Relaxed structures from a DFT study of F on N's site at the threading edge (a-type) dislocation in GaN (P63mc)

They can include metastable forms and reference structures, such as a clean host or a free molecule. Learned potentials proposed many of the starting structures, and made any amorphous part.

The defect in the dipole's cell (FGa340N339, charge -1, net moment 1 μB), relaxed in r2SCAN:
680
Lattice="27.1075 0 -0.0001 1.6682 27.6389 -0.0003 0 0 10.3674" pbc="T T T"
Ga 19.444 0.135 0.001
Ga 22.792 0.156 -0.001
Ga 16.07 0.295 0.006
Ga 26.22 0.36 0.001
Ga 12.666 0.522 0.003
Ga 2.525 0.552 0.002
Ga 5.92 0.705 0.002
Ga 9.278 0.697 0.003
Ga 17.824 2.92 0.001
Ga 21.128 2.869 0
Ga 24.446 2.929 -0.001
Ga 0.721 3.096 0
Ga 14.474 3.077 0.001
Ga 4.143 3.297 0.001
Ga 11.066 3.297 0.001
Ga 7.607 3.468 0.003
Ga 18.037 8.43 0
Ga 21.157 8.375 0
Ga 24.287 8.406 0
Ga 27.394 8.524 0.001
Ga 14.953 8.564 0
Ga 3.322 8.733 0
Ga 19.638 11.188 -0.001
Ga 22.701 11.165 0
Ga 16.606 11.32 -0.001
Ga 25.754 11.26 0.001
Ga 1.656 11.455 -0.001
Ga 4.559 17.334 0
Ga 7.639 17.4 0
Ga 10.719 17.364 0
Ga 2.953 20.052 0
Ga 6.069 20.148 0.001
Ga 12.316 20.101 0
Ga 9.199 20.164 0.001
Ga 20.62 22.153 0.033
Ga 4.395 22.847 -0.001
Ga 14.054 22.794 -0.001
Ga 7.619 22.91 0
Ga 10.838 22.892 0.001
Ga 22.768 24.959 0.005
Ga 19.334 25.113 0.011
Ga 15.91 25.396 0.001
Ga 2.597 25.46 0
Ga 5.945 25.597 0
Ga 9.253 25.638 0.001
Ga 12.56 25.569 0.001
N 18.036 8.439 1.95
N 24.289 8.412 1.95
N 27.398 8.536 1.948
N 14.947 8.58 1.949
N 3.328 8.754 1.94
N 11.93 8.792 1.938
N 6.153 9.158 1.891
N 9.112 9.183 1.888
N 19.642 11.197 1.941
N 22.701 11.174 1.941
N 16.612 11.336 1.942
N 25.748 11.273 1.942
N 1.644 11.478 1.94
N 13.62 11.539 1.94
N 4.579 11.784 1.925
N 10.687 11.817 1.924
N 7.631 11.921 1.919
N 21.179 13.949 1.928
N 24.196 14.002 1.931
N 18.179 14.084 1.932
N 27.186 14.209 1.938
N 15.199 14.3 1.939
N 3.048 14.471 1.936
N 12.222 14.518 1.935
N 6.092 14.626 1.934
N 9.176 14.64 1.934
N 22.67 16.718 1.915
N 19.727 16.813 1.92
N 25.635 16.923 1.929
N 16.768 17.058 1.933
N 1.504 17.185 1.938
N 4.549 17.347 1.94
N 13.77 17.252 1.938
N 7.635 17.41 1.941
N 10.722 17.377 1.941
N 23.99 19.591 1.914
N 18.446 19.783 1.927
N 26.984 19.894 1.931
N 15.392 19.984 1.935
N 2.948 20.058 1.942
N 12.315 20.107 1.945
N 6.065 20.15 1.946
N 9.197 20.167 1.947
N 20.568 22.335 1.943
N 25.026 22.501 1.931
N 28.272 22.702 1.947
N 19.45 0.122 1.972
N 22.798 0.135 1.97
N 16.06 0.285 1.971
N 26.223 0.326 1.964
N 2.525 0.519 1.965
N 12.66 0.497 1.968
N 5.918 0.685 1.971
N 9.273 0.68 1.972
N 17.825 2.905 1.966
N 21.13 2.857 1.964
N 24.447 2.908 1.964
N 0.723 3.066 1.964
N 14.469 3.058 1.967
N 4.143 3.264 1.969
N 11.062 3.269 1.971
N 7.605 3.46 1.984
N 19.52 5.618 1.96
N 22.766 5.611 1.959
N 16.262 5.704 1.962
N 26.039 5.686 1.961
N 2.262 5.849 1.964
N 12.952 5.871 1.966
N 5.684 6.122 1.976
N 9.538 6.148 1.976
N 21.158 8.38 1.95
F 21.238 19.363 1.957
N 17.288 22.605 1.952
N 4.393 22.836 1.952
N 14.053 22.786 1.954
N 7.617 22.901 1.954
N 10.835 22.884 1.955
N 22.805 24.947 1.982
N 19.3 25.144 1.976
N 26.31 25.227 1.963
N 2.601 25.43 1.959
N 15.895 25.374 1.963
N 5.944 25.576 1.961
N 9.249 25.622 1.963
N 12.553 25.552 1.963
Ga 19.468 1.975 2.594
Ga 22.789 1.989 2.592
Ga 16.116 2.121 2.596
Ga 26.17 2.159 2.594
Ga 12.726 2.332 2.598
Ga 2.471 2.352 2.597
Ga 5.903 2.538 2.601
Ga 9.306 2.534 2.601
Ga 17.872 4.748 2.594
Ga 21.139 4.7 2.593
Ga 24.415 4.75 2.593
Ga 0.633 4.896 2.594
Ga 14.568 4.893 2.594
Ga 4.029 5.095 2.6
Ga 11.185 5.102 2.599
Ga 7.604 5.319 2.638
Ga 16.442 7.543 2.595
Ga 19.578 7.459 2.594
Ga 22.732 7.451 2.594
Ga 25.885 7.524 2.595
Ga 1.898 7.669 2.596
Ga 13.347 7.693 2.595
Ga 4.926 7.88 2.596
Ga 10.339 7.904 2.595
Ga 21.164 10.215 2.593
Ga 24.252 10.247 2.594
Ga 18.087 10.277 2.593
Ga 15.05 10.423 2.593
Ga 27.313 10.374 2.594
Ga 3.216 10.59 2.591
Ga 12.056 10.632 2.589
Ga 6.137 10.949 2.59
Ga 9.137 10.969 2.588
Ga 19.643 13.024 2.59
Ga 22.7 12.997 2.591
Ga 25.747 13.102 2.591
Ga 16.627 13.175 2.589
Ga 1.641 13.316 2.59
Ga 13.644 13.384 2.588
Ga 4.609 13.595 2.592
Ga 10.671 13.627 2.591
Ga 7.638 13.718 2.591
Ga 21.17 15.751 2.584
Ga 24.212 15.809 2.581
Ga 18.17 15.909 2.577
Ga 27.199 16.042 2.589
Ga 15.211 16.147 2.587
Ga 3.07 16.297 2.591
Ga 12.217 16.346 2.59
Ga 6.108 16.443 2.592
Ga 9.173 16.458 2.592
Ga 19.663 18.564 2.649
Ga 25.607 18.741 2.577
Ga 16.839 18.913 2.572
Ga 1.464 19.019 2.588
Ga 13.823 19.089 2.588
Ga 4.531 19.175 2.591
Ga 7.637 19.237 2.592
Ga 10.744 19.206 2.591
Ga 18.901 21.614 2.555
Ga 26.741 21.713 2.587
Ga 15.632 21.811 2.584
Ga 2.817 21.885 2.588
Ga 12.423 21.94 2.589
Ga 6.022 21.981 2.589
Ga 9.224 21.999 2.59
Ga 20.955 24.068 2.584
Ga 24.632 24.302 2.59
Ga 17.541 24.418 2.585
Ga 28.063 24.52 2.588
Ga 14.187 24.615 2.589
Ga 4.306 24.666 2.589
Ga 7.607 24.737 2.591
Ga 10.888 24.72 2.591
Ga 22.779 26.832 2.591
Ga 19.386 26.969 2.593
Ga 26.22 27.058 2.591
Ga 15.985 27.201 2.594
Ga 2.53 27.258 2.592
Ga 5.92 27.415 2.593
Ga 12.603 27.391 2.594
Ga 9.264 27.466 2.594
Ga 7.64 8.441 2.718
Ga 22.721 18.438 2.663
Ga 23.78 21.3 2.694
N 16.45 7.538 4.54
N 19.581 7.458 4.542
N 22.732 7.453 4.542
N 25.879 7.524 4.54
N 1.881 7.662 4.535
N 13.367 7.681 4.535
N 4.894 7.856 4.525
N 10.376 7.877 4.523
N 7.643 8.149 4.511
N 21.165 10.206 4.536
N 24.257 10.237 4.536
N 18.083 10.263 4.535
N 15.044 10.403 4.534
N 27.321 10.358 4.534
N 3.228 10.57 4.53
N 12.048 10.61 4.529
N 6.154 10.905 4.507
N 9.124 10.927 4.505
N 19.636 13.008 4.528
N 22.707 12.984 4.528
N 25.76 13.086 4.529
N 16.615 13.152 4.529
N 1.662 13.291 4.53
N 13.626 13.357 4.531
N 4.628 13.57 4.523
N 10.656 13.602 4.523
N 7.64 13.695 4.519
N 21.172 15.738 4.508
N 24.218 15.807 4.513
N 18.168 15.896 4.513
N 27.22 16.014 4.528
N 15.195 16.115 4.53
N 3.088 16.275 4.53
N 12.201 16.323 4.53
N 6.115 16.427 4.529
N 9.168 16.441 4.529
N 22.62 18.512 4.539
N 19.783 18.621 4.538
N 25.619 18.71 4.504
N 16.826 18.868 4.513
N 1.476 18.999 4.531
N 13.81 19.067 4.533
N 4.537 19.163 4.535
N 7.636 19.228 4.537
N 10.737 19.193 4.537
N 23.637 21.342 4.525
N 18.789 21.582 4.514
N 26.727 21.707 4.541
N 15.611 21.799 4.543
N 2.817 21.886 4.543
N 12.416 21.938 4.545
N 6.021 21.984 4.545
N 9.221 22.001 4.545
N 19.467 2.004 4.56
N 22.795 2.018 4.558
N 16.115 2.151 4.559
N 26.174 2.194 4.555
N 2.473 2.387 4.559
N 12.722 2.366 4.562
N 5.904 2.563 4.569
N 9.302 2.558 4.57
N 21.142 4.716 4.552
N 17.874 4.766 4.553
N 24.416 4.77 4.551
N 0.63 4.922 4.552
N 14.573 4.913 4.554
N 4.025 5.123 4.562
N 11.189 5.129 4.563
N 7.604 5.33 4.596
N 20.995 24.141 4.564
N 24.641 24.327 4.557
N 17.536 24.458 4.555
N 28.062 24.541 4.552
N 14.182 24.635 4.553
N 4.306 24.685 4.552
N 10.884 24.735 4.553
N 7.606 24.752 4.552
N 22.787 26.869 4.568
N 19.389 27.006 4.564
N 26.226 27.098 4.555
N 15.979 27.24 4.559
N 2.533 27.292 4.555
N 5.922 27.442 4.558
N 12.598 27.418 4.56
N 9.262 27.487 4.56
Ga 19.444 0.14 5.186
Ga 22.793 0.158 5.183
Ga 16.067 0.302 5.189
Ga 26.219 0.359 5.185
Ga 12.666 0.522 5.187
Ga 2.525 0.551 5.186
Ga 5.92 0.704 5.186
Ga 9.278 0.697 5.186
Ga 17.824 2.921 5.184
Ga 21.128 2.87 5.183
Ga 24.446 2.93 5.183
Ga 0.721 3.095 5.184
Ga 14.473 3.079 5.185
Ga 4.143 3.297 5.184
Ga 11.065 3.297 5.185
Ga 7.607 3.467 5.186
Ga 19.521 5.622 5.182
Ga 22.765 5.618 5.182
Ga 16.268 5.709 5.18
Ga 26.034 5.697 5.18
Ga 2.255 5.862 5.176
Ga 12.961 5.878 5.176
Ga 5.687 6.145 5.173
Ga 9.539 6.174 5.172
Ga 18.037 8.43 5.184
Ga 21.158 8.375 5.184
Ga 24.287 8.406 5.184
Ga 27.394 8.524 5.184
Ga 14.953 8.564 5.184
Ga 3.322 8.733 5.184
Ga 11.941 8.769 5.182
Ga 6.188 9.103 5.163
Ga 9.086 9.127 5.16
Ga 19.637 11.185 5.184
Ga 22.702 11.163 5.185
Ga 16.605 11.319 5.182
Ga 25.755 11.258 5.184
Ga 1.656 11.455 5.182
Ga 13.613 11.516 5.181
Ga 4.602 11.756 5.178
Ga 10.671 11.789 5.177
Ga 7.634 11.897 5.176
Ga 21.175 13.938 5.184
Ga 24.205 13.993 5.183
Ga 18.167 14.073 5.18
Ga 27.205 14.184 5.182
Ga 15.185 14.276 5.18
Ga 3.069 14.448 5.182
Ga 12.208 14.497 5.181
Ga 6.103 14.61 5.181
Ga 9.172 14.625 5.181
Ga 22.667 16.706 5.183
Ga 19.722 16.799 5.179
Ga 25.652 16.9 5.179
Ga 16.758 17.037 5.178
Ga 1.521 17.164 5.181
Ga 13.763 17.233 5.182
Ga 4.56 17.334 5.184
Ga 7.639 17.401 5.184
Ga 10.719 17.364 5.184
Ga 24.053 19.607 5.156
Ga 18.394 19.789 5.17
Ga 26.99 19.877 5.178
Ga 15.396 19.967 5.182
Ga 2.952 20.051 5.183
Ga 6.068 20.147 5.184
Ga 12.318 20.1 5.184
Ga 9.2 20.164 5.185
Ga 24.983 22.502 5.162
Ga 17.296 22.624 5.186
Ga 28.259 22.71 5.175
Ga 4.39 22.846 5.182
Ga 14.064 22.792 5.183
Ga 7.619 22.909 5.184
Ga 10.841 22.891 5.184
Ga 22.771 24.97 5.191
Ga 19.323 25.144 5.202
Ga 26.296 25.261 5.185
Ga 15.91 25.397 5.187
Ga 2.595 25.458 5.184
Ga 5.944 25.596 5.184
Ga 9.254 25.637 5.185
Ga 12.561 25.567 5.185
Ga 21.248 19.656 5.339
Ga 20.525 22.305 5.252
N 26.223 0.326 7.148
N 2.525 0.519 7.148
N 21.13 2.858 7.148
N 24.448 2.908 7.148
N 0.723 3.065 7.148
N 19.52 5.618 7.143
N 22.767 5.611 7.143
N 16.262 5.704 7.146
N 26.039 5.685 7.144
N 2.263 5.848 7.148
N 12.951 5.872 7.149
N 18.035 8.437 7.134
N 21.158 8.379 7.134
N 24.289 8.41 7.133
N 27.399 8.533 7.132
N 14.946 8.578 7.132
N 3.329 8.752 7.123
N 11.929 8.792 7.122
N 6.153 9.158 7.075
N 9.112 9.183 7.072
N 19.641 11.194 7.125
N 22.702 11.17 7.125
N 16.61 11.331 7.126
N 25.751 11.265 7.125
N 1.647 11.474 7.123
N 13.619 11.537 7.123
N 4.58 11.783 7.109
N 10.686 11.816 7.107
N 7.631 11.921 7.103
N 21.179 13.941 7.115
N 24.208 13.987 7.116
N 18.171 14.076 7.118
N 27.193 14.2 7.12
N 15.195 14.296 7.122
N 3.051 14.469 7.119
N 12.22 14.517 7.119
N 6.093 14.625 7.117
N 9.176 14.64 7.117
N 22.697 16.655 7.09
N 19.708 16.765 7.092
N 25.652 16.905 7.114
N 16.76 17.053 7.119
N 1.513 17.181 7.122
N 13.765 17.25 7.122
N 4.553 17.346 7.123
N 7.636 17.41 7.124
N 10.72 17.376 7.124
N 24.098 19.555 7.062
N 18.375 19.791 7.092
N 27.012 19.887 7.12
N 15.376 19.978 7.122
N 2.961 20.059 7.125
N 12.308 20.107 7.128
N 6.069 20.151 7.129
N 9.196 20.167 7.13
N 20.438 22.433 7.109
N 25.041 22.502 7.108
N 17.263 22.614 7.131
N 28.279 22.703 7.127
N 4.396 22.837 7.135
N 14.044 22.788 7.135
N 7.617 22.902 7.137
N 10.832 22.886 7.137
N 26.309 25.226 7.148
N 2.601 25.43 7.143
N 15.891 25.379 7.147
N 5.944 25.576 7.145
N 9.249 25.622 7.146
N 12.551 25.553 7.146
N 19.45 0.126 7.156
N 22.798 0.136 7.154
N 16.055 0.295 7.154
N 12.658 0.499 7.152
N 5.918 0.685 7.154
N 9.273 0.68 7.155
N 17.825 2.907 7.15
N 14.467 3.062 7.151
N 4.143 3.264 7.153
N 11.061 3.269 7.155
N 7.604 3.46 7.167
N 5.684 6.121 7.159
N 9.537 6.148 7.16
N 21.268 19.501 7.236
N 22.802 24.949 7.167
N 19.287 25.173 7.164
Ga 22.7 18.44 7.729
Ga 19.715 18.586 7.721
Ga 19.469 1.977 7.778
Ga 22.789 1.989 7.776
Ga 16.113 2.126 7.78
Ga 26.17 2.158 7.778
Ga 12.724 2.334 7.782
Ga 2.471 2.352 7.78
Ga 5.903 2.538 7.784
Ga 9.305 2.535 7.785
Ga 17.872 4.749 7.777
Ga 21.14 4.701 7.777
Ga 24.415 4.75 7.777
Ga 0.633 4.896 7.778
Ga 14.567 4.895 7.778
Ga 4.029 5.094 7.784
Ga 11.185 5.103 7.783
Ga 7.603 5.319 7.822
Ga 16.441 7.543 7.779
Ga 19.578 7.458 7.778
Ga 22.732 7.451 7.778
Ga 25.885 7.523 7.778
Ga 1.899 7.668 7.78
Ga 13.346 7.693 7.779
Ga 4.926 7.879 7.78
Ga 10.338 7.904 7.778
Ga 21.164 10.214 7.777
Ga 24.253 10.245 7.778
Ga 18.086 10.276 7.777
Ga 15.048 10.421 7.777
Ga 27.316 10.37 7.778
Ga 3.218 10.588 7.775
Ga 12.055 10.631 7.773
Ga 6.138 10.948 7.773
Ga 9.137 10.968 7.772
Ga 19.641 13.022 7.773
Ga 22.702 12.994 7.774
Ga 25.754 13.093 7.776
Ga 16.623 13.17 7.773
Ga 1.646 13.311 7.774
Ga 13.641 13.382 7.772
Ga 4.612 13.594 7.776
Ga 10.67 13.626 7.775
Ga 7.639 13.717 7.775
Ga 21.171 15.752 7.773
Ga 24.227 15.796 7.78
Ga 18.164 15.905 7.774
Ga 27.212 16.03 7.772
Ga 15.206 16.143 7.77
Ga 3.077 16.295 7.775
Ga 12.213 16.344 7.775
Ga 6.11 16.442 7.776
Ga 9.173 16.457 7.776
Ga 25.641 18.717 7.783
Ga 16.83 18.906 7.774
Ga 1.483 19.016 7.774
Ga 13.813 19.087 7.774
Ga 4.538 19.174 7.775
Ga 7.638 19.237 7.776
Ga 10.741 19.206 7.775
Ga 18.849 21.597 7.765
Ga 26.757 21.709 7.77
Ga 15.617 21.808 7.768
Ga 2.822 21.885 7.77
Ga 12.418 21.94 7.772
Ga 6.024 21.982 7.773
Ga 9.223 22 7.773
Ga 20.943 24.101 7.8
Ga 24.631 24.292 7.778
Ga 17.537 24.422 7.771
Ga 28.064 24.52 7.771
Ga 14.185 24.616 7.772
Ga 4.307 24.667 7.773
Ga 7.607 24.737 7.774
Ga 10.887 24.721 7.774
Ga 22.78 26.835 7.776
Ga 19.38 26.986 7.785
Ga 26.219 27.057 7.774
Ga 15.983 27.205 7.778
Ga 2.53 27.258 7.776
Ga 5.92 27.416 7.777
Ga 12.602 27.392 7.777
Ga 9.263 27.466 7.778
Ga 7.641 8.44 7.901
Ga 23.854 21.235 7.859
N 19.759 18.614 9.65
Ga 21.262 19.907 9.634
N 19.468 2.001 9.745
N 22.795 2.017 9.742
N 16.116 2.148 9.744
N 26.174 2.195 9.738
N 2.473 2.388 9.743
N 12.722 2.366 9.746
N 21.141 4.716 9.736
N 17.874 4.765 9.737
N 24.416 4.77 9.735
N 0.63 4.922 9.736
N 14.574 4.912 9.738
N 4.025 5.123 9.745
N 11.189 5.129 9.747
N 16.451 7.538 9.724
N 19.581 7.458 9.726
N 22.732 7.453 9.726
N 25.879 7.524 9.724
N 1.881 7.663 9.719
N 13.368 7.68 9.719
N 4.894 7.857 9.709
N 10.376 7.877 9.707
N 7.643 8.149 9.694
N 21.165 10.206 9.72
N 24.256 10.238 9.72
N 18.083 10.263 9.72
N 15.045 10.403 9.719
N 27.32 10.359 9.719
N 3.228 10.57 9.714
N 12.048 10.61 9.713
N 6.154 10.905 9.691
N 9.124 10.927 9.689
N 19.638 13.009 9.711
N 22.705 12.985 9.712
N 25.758 13.088 9.715
N 16.617 13.153 9.715
N 1.662 13.291 9.715
N 13.627 13.356 9.715
N 4.628 13.57 9.707
N 10.656 13.601 9.707
N 7.64 13.695 9.703
N 21.171 15.748 9.703
N 24.206 15.815 9.713
N 18.176 15.9 9.712
N 27.22 16.012 9.712
N 15.194 16.113 9.713
N 3.088 16.275 9.714
N 12.201 16.322 9.715
N 6.115 16.426 9.713
N 9.168 16.441 9.713
N 22.644 18.517 9.652
N 25.619 18.712 9.716
N 16.823 18.869 9.717
N 1.48 18.999 9.717
N 13.806 19.066 9.719
N 4.539 19.163 9.72
N 7.636 19.228 9.721
N 10.736 19.193 9.721
N 23.723 21.324 9.677
N 18.735 21.58 9.717
N 26.754 21.713 9.724
N 15.588 21.803 9.726
N 2.825 21.886 9.726
N 12.408 21.938 9.729
N 6.024 21.984 9.728
N 9.219 22.001 9.729
N 24.648 24.326 9.743
N 17.531 24.457 9.74
N 28.067 24.544 9.736
N 14.179 24.637 9.738
N 4.307 24.686 9.736
N 10.883 24.735 9.737
N 7.606 24.752 9.736
N 26.227 27.099 9.739
N 15.979 27.241 9.743
N 2.534 27.294 9.738
N 5.922 27.443 9.742
N 12.597 27.419 9.744
N 9.262 27.488 9.744
N 5.904 2.563 9.753
N 9.302 2.559 9.754
N 7.604 5.33 9.78
N 21.003 24.112 9.768
N 22.788 26.865 9.752
N 19.391 26.996 9.754
Ga 6.188 9.103 10.346
Ga 9.086 9.127 10.344
Ga 22.652 16.761 10.347
Ga 19.733 16.851 10.341
Ga 18.432 19.772 10.347
Ga 25.009 22.501 10.341
Ga 19.521 5.622 10.366
Ga 22.764 5.618 10.366
Ga 16.268 5.709 10.364
Ga 26.034 5.697 10.364
Ga 2.255 5.862 10.36
Ga 12.962 5.877 10.36
Ga 5.687 6.146 10.357
Ga 9.539 6.174 10.356
Ga 11.941 8.769 10.366
Ga 13.613 11.516 10.364
Ga 4.602 11.756 10.362
Ga 10.671 11.789 10.361
Ga 7.634 11.897 10.36
Ga 21.175 13.948 10.361
Ga 24.2 13.999 10.364
Ga 18.171 14.078 10.36
Ga 27.204 14.184 10.366
Ga 15.186 14.277 10.363
Ga 3.069 14.448 10.366
Ga 12.209 14.497 10.365
Ga 6.103 14.61 10.365
Ga 9.172 14.625 10.365
Ga 25.65 16.9 10.36
Ga 16.759 17.038 10.356
Ga 1.519 17.164 10.364
Ga 13.764 17.233 10.365
Ga 24.017 19.594 10.351
Ga 26.99 19.883 10.355
Ga 15.396 19.972 10.359
Ga 17.282 22.619 10.364
Ga 28.273 22.714 10.361
Ga 26.298 25.263 10.366
